Formula	System	Functional	Remark	Result
Te-doped InSb (F-43m, 9.0×10²⁰ cm⁻³, 6.25% of Sb sites substituted)	neutral dopants in a periodic supercell, lattice constants fixed at the undoped r2SCAN+rVV10 values, without SOC	TASK on r2SCAN geometries	the same calculation in HSE06 missed its lab check	rise of the absorption edge (undoped host with as many electrons in rigid bands) 1.219 eV; optical effective mass (undoped host with as many electrons in rigid bands) 0.215 m_e; unscreened plasma energy (undoped host with as many electrons in rigid bands) 2.40 eV
the aqueous cleavage of the Si-N bond of Si(OSiH3)(NH2)2-NHSiH3 (a cluster model of silicon oxynitride) by HF2⁻ with NH4⁺	3 further explicit waters, etchant at 1 mol/L, its parts already together, associative path	PBE0-D3(BJ)/SMD//B3LYP-D4	this method missed its lab check	Gibbs energy of the third intermediate relative to the separated reactants (adduct, 25 °C) -51.6 kJ/mol; Gibbs energy of the fourth transition state relative to the separated reactants (2 H transfers, 25 °C) -11.1 kJ/mol; Gibbs energy of the fourth intermediate relative to the separated reactants (adduct, 25 °C) -16.9 kJ/mol; Gibbs energy of the fifth transition state relative to the separated reactants (Si-N breaks, 25 °C) 6.2 kJ/mol; Gibbs energy of the product complex relative to the separated reactants (25 °C) -81.8 kJ/mol
Nb at the Ir Σ11 (113) symmetric tilt GB with [1-10] tilt axis (fcc)	Γ = 1/0.86 atoms/nm²	DFT (r2SCAN)	not checked against measurements	free-surface segregation energy from a substitutional site in bulk Ir (negative if bound) (solute at its most stable site on either fracture surface) -0.02 eV
a-In–Ga–Zn–O with cation ratio In:Ga:Zn = 1:2:1	Ga atom (bonded to 4 O at 1.83 to 1.84 Å), defect-free, melt-quenched sample 6	DFT (r2SCAN)	such values missed their lab check; a learned potential made the glass	quadrupole coupling C_Q of ⁷¹Ga 16.3 MHz; field-gradient asymmetry η 0.61